With r²SCAN, we obtain for an In atom (bonded to 6 O at 2.04 to 2.56 Å) in melt-quenched amorphous InGaZnO4 (quench rate 270 K/ps) (pristine structure from quench run 2) (remark: such values missed their lab check, which had only other elements; a learned potential made the glass) a quadrupole coupling C_Q of ¹¹⁵In of -338 MHz and a field-gradient asymmetry η of 0.43.